First-principles data

At the r2SCAN meta-GGA level, a Mn dopant on a Ti site in TiFe4Au (F-43m) (1 in 4) (remark: doubtful) shows an electronic density of states near the Fermi level (within about 0.4 eV) of 0.653 states/eV per atom, a degree of spin polarisation around E_F of -55.81 %, a total magnetic moment per cell of 41.2 μB and a largest on-site spin moment of 3.898 μB.